Calculated properties

- wurtzite aluminium nitride in P63mc, hexagonal, nearest-neighbor Mg_{Al}–Ca_{Al} pair, charge 0, spin 1, about Cs symmetry, nucleus: N with 3 Al at 1.92 to 1.94 Å and 1 Ca at 2.22 Å, with the most spin: r2SCAN on HSE06 geometries (remark: the ground state is unsure; in a test radical the isotropic part was over 25% off the all-electron value) ¹⁴N Fermi contact hyperfine constant 21.1 MHz, ¹⁴N dipolar HFCC A_dip (A∥ = A_iso + 2A_dip) 16.6 MHz
- wurtzite GaN in P63mc, Cd on Ga's site next to interstitial F, charge -1, spin 1/2, about C1 symmetry, nucleus: N with 3 Ga at 1.88 to 2.02 Å and 1 Cd at 2.52 Å, with the most spin: r2SCAN on HSE06 geometries (remark: in a test radical the isotropic part was over 25% off the all-electron value) ¹⁴N Fermi contact hyperfine constant 48.3 MHz, ¹⁴N dipolar HFCC A_dip (A∥ = A_iso + 2A_dip) 34.0 MHz